Simulation summary

A neutral As atom on Si's site in Cl-covered Si(001)-2×1 (2.36 nm² cell) was studied in r2SCAN+rVV10, where its mean length of the As atom's bonds to the host (in the sixth atomic layer) equals 2.42 Å, its mean length of the As atom's bonds to the host (in the ninth atomic layer) equals 2.42 Å and its mean length of the As atom's bonds to the host (in the top atomic layer, without that site's Cl) equals 2.43 Å.
Within r2SCAN+rVV10, a neutral As atom on Ge's site in clean strained Ge(001)-(2×1), ε∥ = −3.0% (1.20 nm² cell) is found to have a mean length of the As atom's bonds to the host (in the top atomic layer) of 2.50 Å, a mean length of the As atom's bonds to the host (in the second atomic layer) of 2.48 Å, a mean length of the As atom's bonds to the host (in the third atomic layer (between the dimer rows)) of 2.48 Å, a mean length of the As atom's bonds to the host (in the third atomic layer (under a dimer row)) of 2.46 Å, a mean length of the As atom's bonds to the host (in the fourth atomic layer (between the dimer rows)) of 2.49 Å and a mean length of the As atom's bonds to the host (in the fourth atomic layer (under a dimer row)) of 2.45 Å.
A neutral As atom on N's site in H-covered GaN(0001)-2×2 with N adatoms (1.05 nm² cell) was studied in r2SCAN+rVV10, where its mean length of the As atom's bonds to the host (in an adatom's place) equals 2.52 Å, its mean length of the As atom's bonds to the host (in the second atomic layer) equals 2.40 Å, its mean length of the As atom's bonds to the host (in the fourth atomic layer) equals 2.27 Å and its mean length of the As atom's bonds to the host (in the sixth atomic layer) equals 2.25 Å.